Calculated properties

Within MACE-MPA-0 (machine-learned potential), monoclinic NbRu<sub>4</sub>Mo [C2/m] is found to have a lowest optical phonon at the zone centre (negative if imaginary) of -72.70 cm⁻¹.